DFT results

pristine amorphous Al2O3, reaction SiMe3(NMe2) → SiMe3* + NMe2* (dissociative adsorption), cell area 1.11 nm² / RPBE//r²SCAN+rVV10 (remark: r2SCAN+rVV10 missed its lab check on barriers; one patch of a glass that a learned potential made) / intrinsic activation energy (adsorbed state to transition state) 0.61 eV / TS energy relative to isolated reactants -0.16 eV / reverse barrier 0.59 eV
clean ruthenium (0001) surface, reaction Hf(OiPr)4 → C12H27HfO4* + H* (by C-H scission; Hf(OiPr)4 = tetraisopropoxohafnium), surface cell area 1.57 nm² / optB88-vdW//r²SCAN+rVV10 (remark: r2SCAN+rVV10 missed its lab check on barriers) / barrier height measured from the adsorbed state 0.77 eV / ETS relative to the separated reactants -2.13 eV